Computed values

## single Sc adatom on a free-standing pristine GaSe monolayer, adsorbed state, 64-atom supercell of the sheet
HSE06+rVV10 on r2SCAN+rVV10 geometries results
highest occupied molecular orbital (HOMO) energy with respect to the vacuum on the atom's side of the sheet: -5.14 eV
ε_LUMO relative to E_vac on the atom's side: -4.03 eV

## Ti adatom on a free-standing 1H-MoS₂ monolayer with a single top-side S vacancy, biaxially stretched by 2%, at its adsorption site for approach from above, sheet supercell of 80 atoms
HSE06+rVV10 on r2SCAN+rVV10 geometries results
highest occupied molecular orbital (HOMO) energy with respect to the vacuum on the atom's side of the sheet: -5.89 eV
ε_LUMO relative to E_vac on the atom's side: -4.35 eV

## Ca single atom + V_Te(top) in free-standing 1H-MoTe₂ monolayer, at its adsorption site for approach from above, sheet supercell of 62 atoms
r2SCAN+rVV10 results
highest occupied molecular orbital (HOMO) energy with respect to the vacuum on the atom's side of the sheet: -4.53 eV
ε_LUMO relative to E_vac on the atom's side: -3.63 eV

## lone Cs atom on free-standing trigonal-prismatic (1H) monolayer MoS₂ with two O replacing the stacked S pair of one column, adsorbed state, 81-atom supercell of the sheet
HSE06+rVV10 on r2SCAN+rVV10 geometries results
remark: the spin state depends on the k-mesh
highest occupied molecular orbital (HOMO) energy with respect to the vacuum on the atom's side of the sheet: -3.65 eV
ε_LUMO relative to E_vac on the atom's side: -3.36 eV

## one Sr atom on free-standing monolayer 1H-MoTe2 with one Te vacancy in the upper face, where it lands from above, in a periodic sheet of 62 atoms
r2SCAN+rVV10 results
highest occupied molecular orbital (HOMO) energy with respect to the vacuum on the atom's side of the sheet: -4.38 eV
ε_LUMO relative to E_vac on the atom's side: -3.47 eV

## one Nb atom on suspended single-layer 1H-WSe₂ with a vacancy cluster of one W plus its six nearest-neighbour Se atoms, adsorbed state, 74-atom supercell of the sheet
r2SCAN+rVV10 results
highest occupied molecular orbital (HOMO) energy with respect to the vacuum on the atom's side of the sheet: -5.20 eV
ε_LUMO relative to E_vac on the atom's side: -5.11 eV

## single Sr atom on free-standing monolayer 1H-MoSe₂ with a single Mo vacancy, adsorbed state, 80-atom supercell of the sheet
r2SCAN+rVV10 results
highest occupied molecular orbital (HOMO) energy with respect to the vacuum on the atom's side of the sheet: -4.27 eV
ε_LUMO relative to E_vac on the atom's side: -3.90 eV

## Sc adatom on freestanding 1T-PtSe₂ (monolayer) with an isolated Pt vacancy, at its adsorption site for approach from above, sheet supercell of 47 atoms
r2SCAN+rVV10 results
highest occupied molecular orbital (HOMO) energy with respect to the vacuum on the atom's side of the sheet: -5.66 eV
ε_LUMO relative to E_vac on the atom's side: -5.58 eV

## one Pb atom on a free-standing octahedral (1T) PtSe₂ monolayer missing one Se atom from the upper face and a nearest Se atom from the lower face, adsorbed state, 46-atom supercell of the sheet
r2SCAN+rVV10 results
highest occupied molecular orbital (HOMO) energy with respect to the vacuum on the atom's side of the sheet: -5.27 eV
ε_LUMO relative to E_vac on the atom's side: -4.78 eV

## individual Cd atom on a free-standing 1H-MoSe₂ membrane with a defect cut from its upper face by removing one Mo and three Se atoms bonded to it, at its adsorption site for approach from above, sheet supercell of 77 atoms
r2SCAN+rVV10 results
highest occupied molecular orbital (HOMO) energy with respect to the vacuum on the atom's side of the sheet: -5.40 eV
ε_LUMO relative to E_vac on the atom's side: -4.71 eV

## one Mg atom on suspended single-layer 1H-WSe₂ with a pair of neighbouring V_Se in the upper face, at its adsorption site for approach from above, sheet supercell of 79 atoms
HSE06+rVV10 on r2SCAN+rVV10 geometries results
highest occupied molecular orbital (HOMO) energy with respect to the vacuum on the atom's side of the sheet: -4.90 eV
ε_LUMO relative to E_vac on the atom's side: -3.87 eV